crystal; case; functional; remark; result
a C vacancy near the interface of SiO2 on 4H-SiC(1-100); 2.1 Å into the 4H-SiC from interface 2, at a site bonded to 4 Si; HSE06 hybrid DFT; "one site in one model; the defect moves or rebonds away from this site"; "total spin magnetization in charge state +2 0.00 Bohr magnetons; smallest Si-Si interatomic distance across the vacant site (charge state +2) 3.09 Å"
O interstitial near the m-HfO₂(001)/a-SiO₂ interface; 5.2 Å past interface 2 into the amorphous SiO₂, for q = +1 bound to 1 O + 2 Si, for q = -2 bound to 2 Si; HSE06 hybrid DFT; one site in one model; "total spin magnetization in charge state +1 1 Bohr magnetons; d_min of the O atom (bond to O, q = +1) 1.326 Å; IAO charge of the O atom, charge state +1 -0.33 e; largest Hirshfeld atomic magnetic moment, on O, in charge state +1 0.75 Bohr magnetons"